Computed values

Q: What does DFT-PBE give for InGaN2 [P3m1, trigonal]?
A: The cell volume per atom is 14 Å3/atom.

Task: estimate the DFT (LDA) result for PdGeAs [F-43m, cubic] (in the NiGeAs lattice).
Answer: theoretical E_gap 0.0 eV